Computed values

At the PBE level, Ge3 Pb1 Si2(010) surface [Imm2, No. 44] (d_slab = 6.1 Å) shows a DOS within ~0.2 eV of EF of 0.269 states/eV per atom. At the r²SCAN level, Ge2 Si2 Ta1 W1(100) surface [C2/m, No. 12] (d_slab = 8.2 Å) shows a DOS within ~0.2 eV of EF of 0.631 states/eV per atom. According to PBEsol, the (100) surface of Ni4GeSi [Pmn21] (7.5 Å film) has a DOS within ~0.2 eV of EF of 0.664 states/eV per atom. At the r²SCAN+SOC level, Nb1 W1(010) surface [Cmmm, No. 65] (d_slab = 9.0 Å) shows a DOS within ~0.2 eV of EF of 0.806 states/eV per atom. According to RPBE, Al1 Co2 Pb2(101̄0) surface [P3̄m1, No. 164] (d_slab = 10.4 Å) has a DOS within ~0.2 eV of EF of 0.918 states/eV per atom. At the r²SCAN level, La3 Pb7(100) surface [Cmmm, No. 65] (d_slab = 9.5 Å) (remark: doubtful) shows a DOS within ~0.2 eV of EF of 0.540 states/eV per atom. At the SCAN level, a sheet of NbSe2 [P63/mmc] (1 layer) shows a DOS within ~0.2 eV of EF of 0.855 states/eV per atom. According to PBE, Ge1 Sn1(001) surface [Pmma, No. 51] (H-capped slab of thickness 18.5 Å) has a DOS within ~0.2 eV of EF of 0.047 states/eV per atom. At the RPBE level, C2 Hf1 Nb1(110) surface [P4/mmm, No. 123] (d_slab = 9.1 Å) shows a DOS within ~0.2 eV of EF of 0.237 states/eV per atom. At the PBE level, Re1 Si1(001) surface [P2₁3, No. 198] (d_slab = 9.5 Å) shows a DOS within ~0.2 eV of EF of 0.582 states/eV per atom. According to PBE, α′-Ag₃In(111) surface [Pm3̄m, No. 221] (d_slab = 14.7 Å) (remark: doubtful) has a DOS within ~0.2 eV of EF of 0.448 states/eV per atom. At the PBEsol level, the (100) surface of VCoSi [Pnma] (8.9 Å film) shows a DOS within ~0.2 eV of EF of 0.840 states/eV per atom. At the r²SCAN+D3(BJ) level, 4H-Ag [P63/mmc] shows a DOS within ~0.2 eV of EF of 0.260 states/eV per atom and an average band velocity magnitude at EF of 14.27 10⁵ m/s. According to PBE, As2 Ba1 Co1 Fe1(100) surface [I4̄m2, No. 119] (d_slab = 7.8 Å) (remark: doubtful) has a DOS within ~0.2 eV of EF of 1.109 states/eV per atom. At the PBE level, MnP-type PtSi shows a DOS within ~0.2 eV of EF of 0.235 states/eV per atom. According to rev-vdW-DF2, a nanosheet of S3 Se1 Sn1 Ta1 [Pm, No. 6] (number of layers: 1) has a DOS within ~0.2 eV of EF of 0.391 states/eV per atom.